DFT results

- HF + HCl attack on the B-O bond of the borosilicate glass cluster B(OH)F-OSi(OH)<sub>3</sub>, aqueous phase, 1 M pre-complexed etchant, +3 explicit H2O, associative route: PBE0-D3(BJ)/SMD//B3LYP-D4 (remark: this method missed its lab check; in ωB97M-V/SMD it lies below a neighboring minimum, so is no barrier from that side) ΔG of TS2 vs. separated reactants (H transfer, 25 °C) -3.2 kJ/mol